Computed values

compound; symmetry; case; theory; remark; result
cubic Si (elemental silicon); Fd-3m; tensile axis ∥ [221], all other σij = 0; r2SCAN; -; "lateral strain in the [1-10] direction at 15% elongation -0.9 %; lateral strain in the [1-10] direction at 17.5% elongation -1.0 %; lateral strain in the [1-10] direction at 20% elongation -0.9 %; lateral strain in the [1-10] direction at 22.5% elongation -1.0 %; lateral strain in the [1-10] direction at 25% elongation -0.9 %; lateral strain in the [1-10] direction at 27.5% elongation -0.6 %"
GaAs (gallium monoarsenide); F-43m; periodically ordered alloy containing 1 Al_Ga per 4 Ga lattice sites, cell formula Ga3AlAs4, SG P-43m, charge 0, tensile axis [111], other σij = 0; r2SCAN; -; "transverse strain ε⊥ orthogonal to [1-10] and the load under an applied tensile strain of 1% -0.2 %; transverse strain ε⊥ orthogonal to [1-10] and the load under an applied tensile strain of 2.5% -0.4 %; transverse strain ε⊥ orthogonal to [1-10] and the load under an applied tensile strain of 5% -0.8 %; transverse strain ε⊥ orthogonal to [1-10] and the load under an applied tensile strain of 7.5% -1.0 %; transverse strain ε⊥ orthogonal to [1-10] and the load under an applied tensile strain of 10% -1.2 %; transverse strain ε⊥ orthogonal to [1-10] and the load under an applied tensile strain of 12.5% -1.4 %"
Ge; Fd-3m; ordered alloy with Sn on 1 of 8 Ge sites, neutral Ge7Sn cell of symmetry P-43m, in tension along [111], other stresses relaxed; r2SCAN; -; "lateral strain in the [1-10] direction at 1% elongation -0.2 %; lateral strain in the [1-10] direction at 2.5% elongation -0.4 %; lateral strain in the [1-10] direction at 5% elongation -0.7 %; lateral strain in the [1-10] direction at 7.5% elongation -0.9 %; lateral strain in the [1-10] direction at 10% elongation -1.1 %; lateral strain in the [1-10] direction at 12.5% elongation -1.3 %"
monoclinic HfO2 (hafnium(IV) oxide); P21/c; baddeleyite form with β = 100° and a < b < c, compressive strain applied along [100], remaining strain components free to relax; r2SCAN; -; "lateral strain normal to both the load axis and [010] at 0.8% axial compression 0.1 %; lateral strain normal to both the load axis and [010] at 2% axial compression 0.2 %; lateral strain normal to both the load axis and [010] at 4% axial compression 0.3 %; lateral strain normal to both the load axis and [010] at 6% axial compression 0.5 %; lateral strain normal to both the load axis and [010] at 8% axial compression 0.8 %; lateral strain normal to both the load axis and [010] at 10% axial compression 1.3 %"
cubic W (wolfram); Im-3m; relaxed [111] tensile loading at a fixed hydrostatic pressure of 8 GPa, with the pressurized crystal as the stress and strain reference; r2SCAN; -; "lateral strain in the [1-10] direction at 15% elongation -4.0 %; lateral strain in the [1-10] direction at 17.5% elongation -4.5 %; lateral strain in the [1-10] direction at 20% elongation -5.0 %; lateral strain in the [1-10] direction at 22.5% elongation -5.5 %; lateral strain in the [1-10] direction at 25% elongation -6.0 %; lateral strain in the [1-10] direction at 27.5% elongation -6.6 %"
trigonal La2O3 (lanthanum sesquioxide); P-3m1; A-type structure, in tension along [0001], other stresses relaxed; r2SCAN; -; "transverse strain ε⊥ orthogonal to [2-1-10] and the load under an applied tensile strain of 15% -3.0 %; transverse strain ε⊥ orthogonal to [2-1-10] and the load under an applied tensile strain of 16.2% -3.2 %; transverse strain ε⊥ orthogonal to [2-1-10] and the load under an applied tensile strain of 17.5% -3.3 %"
cubic PtAl2 (platinum dialuminide); Fm-3m; fluorite structure, uniaxial tension along [100], all other stress components relaxed; r2SCAN; past the first instability in r2SCAN; "transverse strain ε⊥ orthogonal to [010] and the load under an applied tensile strain of 25% -8.3 %; transverse strain ε⊥ orthogonal to [010] and the load under an applied tensile strain of 27.5% -8.8 %; transverse strain ε⊥ orthogonal to [010] and the load under an applied tensile strain of 30% -9.4 %; transverse strain ε⊥ orthogonal to [010] and the load under an applied tensile strain of 32.5% -9.8 %; transverse strain ε⊥ orthogonal to [010] and the load under an applied tensile strain of 35% -10.1 %; transverse strain ε⊥ orthogonal to [010] and the load under an applied tensile strain of 37.5% -10.5 %"
cubic C (carbon); Fd-3m; tensile axis ∥ [100], all other σij = 0; r2SCAN; -; "lateral strain in the [010] direction at 1% elongation -0.1 %; lateral strain in the [010] direction at 2.5% elongation -0.2 %; lateral strain in the [010] direction at 5% elongation -0.3 %; lateral strain in the [010] direction at 7.5% elongation -0.4 %; lateral strain in the [010] direction at 10% elongation -0.4 %; lateral strain in the [010] direction at 12.5% elongation -0.4 %"